Computed values

Compound & Symmetry & Case & Functional & Remark & Heat of formation [eV/atom] \\
\hline
lead(II) zirconate & P4mm & - & DFT (PBE) & - & -2.4 \\
K2CdZnBi2 intermetallic & P-6m2 & - & PET-MAD-S 1.6 (machine-learned potential) & - & -0.4 \\
silver vanadium phosphide AgVP2 & R-3m & - & PET-OMat-S (machine-learned potential) & - & -0.2 \\
V2SeS & P-6m2 & - & PET-MAD-S 1.6 (machine-learned potential) & - & -0.8 \\
iron cobalt platinum boride Fe2CoPtB4 & Pm & - & PET-OMat-S (machine-learned potential) & - & -0.2 \\
Hf8C3N3 & C2/m & C2/m-type order, 67% pairs of dissimilar atoms & SevenNet-0 (machine-learned potential) & - & -1.2 \\
Pb2HfNbO6 & I4mm & - & DFT (PBEsol) & - & -2.3 \\
WSeO6 & P4mm & - & DFT (PBE) & doubtful: it includes the strain energy of another functional's geometry & -1.0 \\